NV2 in P-31m, antimony-for-vanadium substitution (Sb_V) / r²SCAN / Sb Bader charge: -0.01 e / magnetic moment on the Sb atom: 0 Bohr magnetons / relaxation volume: 8.8 Å3 / shortest Sb-N interatomic distance: 2.19 angstrom / shortest Sb-V interatomic distance: 2.66 angstrom
a-InGaZnO (In:Ga:Zn = 1:1:2), Zn atom (neighbours O at 1.99, 1.99 and 2.02 Å; H at 1.66 Å; nearest metal Zn at 2.66 Å; 1.66 Å from the defect) at an O vacancy holding one H (charge -1; as H on metal; the missing O was bonded to 2 Ga and 1 Zn; nearest metals Ga at 1.5 Å, Ga at 1.7 Å, Zn at 2.1 Å, Zn at 3.2 Å and Zn at 3.4 Å) / LAK ΔSCF on r²SCAN geometries (remark: not checked against measurements; a learned potential made the glass; metals trap two of the electrons, and in HSE06 such forms are almost never as stable as charge +1; without the cell's charged background, about 0.2 eV higher per unit of positive charge) / core-electron binding energy shift ΔCEBE of Zn 2p from the Zn mean in the defect-free film: 0.10 eV